Simulation summary

optB86b-vdW on r2SCAN geometries gives dissolved Al in W2C (space group P-31m, No. 162) (rich limits set by the pure elements or spontaneous vacancies, ignoring other compounds) (remark: the same calculation in r2SCAN missed its lab check) a Q (V_W mechanism, equilibrium, W-rich, from the most stable site) of 4.28 eV and an activation energy for W-vacancy-mediated diffusion at equilibrium under C-rich conditions, referenced to the most stable site of 4.21 eV. r2SCAN on r2SCAN+rVV10 geometries gives one triplet O2 molecule in Si2N2O (amorphous) (at one cell's lowest site, centred 2.31 Å from the nearest atom of the undisturbed glass, closest contact O to O 2.48 Å) (remark: not checked against measurements; a learned potential made the glass; the search can miss sites where the gas takes an electron or reacts) an incorporation energy E_inc (free-gas reference, negative means bound) of 0.77 eV. LAK on r2SCAN geometries predicts that an O atom (bonded to 1 In and 2 Ga; 2.72 Å from the defect) at an O vacancy holding one H (charge -1; as H on metal; the missing O was bonded to 2 In, 1 Ga and 1 Zn; nearest metals Zn at 1.9 Å, Ga at 2.0 Å, In at 2.6 Å, In at 2.8 Å and Ga at 3.2 Å) in low-density amorphous InGaZnO4 (5.53 g/cm³) (remark: such values missed their lab check; a learned potential made the glass; metals trap two of the electrons, and in HSE06 such forms are almost never as stable as charge +1) has an electric quadrupole coupling constant C_Q of the O-17 nucleus of 4.99 MHz. RPBE//rev-vdW-DF2 gives the surface reaction SiH2Cl2* → SiHCl2* + H* on the Si-terminated MnP-type RhSi(011) surface (axes b < a < c) (remark: not checked against measurements) a ΔE_rxn (species adsorbed separately) of -1.03 eV. rev-vdW-DF2 gives the bond-breaking step that turns adsorbed SiH2Cl2 into adsorbed SiH2Cl plus chlorine adatom on Ni/Si-terminated NiSi(111) (remark: the saddle is mainly another motion than the bond's breaking; further bonds break past the saddle) a silicon-chlorine distance in the activated complex (bond being broken) of 2.07 Å, a magnitude of the imaginary vibrational wavenumber at the saddle point, slab kept rigid of 148 cm^-1, a net Bader charge of the adsorbate at the transition state of -0.07 e and a zero-point energy contribution to the forward activation barrier of -0.03 eV. ωB97X-D3(BJ) predicts that a ligand-exchange intermediate for AlH(CH3)2(g) + AlI3(g) → AlH(CH3)I(g) + Al(CH3)I2(g) (singlet, with both the old and the new bonds) has an entropy minus the summed entropies of the isolated reactants, all at 1 bar and 298 K of -183.6 J/(mol K), an Al-Al bond length, additional bond between the reaction partners of 2.82 Å, a Mayer BO of the additional intermolecular Al-Al bond between the reactants of 0.16 and a total Hirshfeld charge of the reactant 1 fragment of 0.04 e. r2SCAN+rVV10//rev-vdW-DF2 predicts that the reaction Nb(N(CH3)2)5(g) + 2 SiH3CH3(g) → NbSi2(s) + 5 CH3NCH2(g) + 9/2 H2(g) + 2 CH4(g) (remark: this method missed its lab check, putting depositions too far uphill) has a ΔE_elec of reaction of 4.78 eV, a reaction free energy ΔG(T = 200 °C, p_i = 1 bar for each gas) of -1.65 eV, a reaction free energy ΔG(T = 300 °C, p_i = 1 bar for each gas) of -2.81 eV and a reaction free energy ΔG(T = 400 °C, p_i = 1 bar for each gas) of -3.98 eV. ωB97M-V//ωB97X-D3(BJ) gives the gas-phase silylation MoOCl4 + Si2Cl6 → MoO(SiCl3)Cl3 + SiCl4 (remark: not checked against measurements) a singlet TS enthalpy relative to isolated reactants (T = 298 K) of 185.0 kJ mol⁻¹. rev-vdW-DF2 predicts that loss of one H atom from adsorbed CHNH2 to the surface, forming CHNH* and H*, on Al-terminated CuAl2(001) (θ phase) (remark: this method missed its lab check) has an activation energy (E_a) relative to the adsorbed reactant state of 1.35 eV. LAK on r2SCAN geometries gives an O atom (bonded to 4 In; 2.38 Å from the defect) at an O vacancy holding one H (charge +1; as H on metal; the missing O was bonded to 4 In; nearest metals In at 2.1 Å, In at 2.2 Å, In at 2.2 Å, In at 2.4 Å and Zn at 3.5 Å) in amorphous In-Zn-O with In:Zn = 1:1 (remark: such values missed their lab check; a learned potential made the glass; the sign means little, as η is near 1) an electric quadrupole coupling constant C_Q of the O-17 nucleus of -1.92 MHz. PBEsol on HSE06 geometries predicts that Cr substituting for Si (CrSi) in beta-Si3N4 (charge -1, spin 3/2, about Cs symmetry, nucleus: Si with 4 N at 1.68 to 1.75 Å, 3.01 Å from the atom with the most spin) has a Voronoi atomic spin population ρ of 0.008 electrons. PBEsol on r2SCAN+rVV10 geometries predicts that an unsupported 10-cation-layer ZrO2 (101) slab cleaved from the tetragonal P42/nmc phase (indexed on a 3.6 × 3.6 × 5.2 Å cell, bare) (remark: not checked against measurements) has a surface energy per unit area (mean of both faces) of 1.19 J/m2, a total energy relative to the bulk m-phase (P21/c) of 248.1 meV per cation, an energy of the parent bulk crystal relative to the bulk monoclinic (P21/c) phase of 78.7 meV per cation and an absolute electrostatic potential energy difference between the vacuum regions on either side of the slab of 0.00 eV. r2SCAN + defect scattering theory gives Mo substituting for Si (MoSi) in CoSi2 (space group Fm-3m, No. 225) (remark: not checked against measurements) a dilute-limit defect resistivity per at.% of 13.9 μΩ cm per at.%. PBEsol on rescaled r2SCAN geometries predicts that a free-standing 0.66 nm thick (100) film of CoSi (space group P213) (12 atomic layers, both faces Co/Si-terminated and cut 0.87 Å above the next Co/Si layer, with 5.2 N atoms/nm² adsorbed in an ordered layer on the top face) (remark: functionals differ widely on its moments) has a max. site magnetic moment of 0.33 μ_B, a minimum local magnetic moment (negative if antiparallel to the largest) of -0.01 μ_B and a Σμ_i over all atoms in the 13-atom cell of 0.82 μ_B. r²SCAN predicts that rutile PtO2 (space group P42/mnm) (r2SCAN structure) (remark: it has a gap, or nearly one, in some functional, so may be no metal; the lattice has imaginary phonons at 295 K in one or more functionals) has a Sharvin conductance per unit area through the (001) plane of 0.203 ×10¹⁵ S/m², a Sharvin conductance per unit area through the (100) plane of 0.212 ×10¹⁵ S/m², a Sharvin conductance per unit area through the (110) plane of 0.201 ×10¹⁵ S/m², a Sharvin conductance per unit area through the (101) plane of 0.208 ×10¹⁵ S/m² and a Sharvin conductance per unit area through the (111) plane of 0.209 ×10¹⁵ S/m². rev-vdW-DF2 predicts that C2H2 adsorbed on Si-terminated C54-TiSi2(111) has a ΔE_ZPE upon adsorption of 0.1 eV, an adsorbate net charge from Bader charge analysis of -1.62 e, a work function shift on adsorption at 1 adsorbate per 1.36 nm² of -0.14 eV and a highest unscaled harmonic adsorbate frequency ω_max of 3018 cm^-1.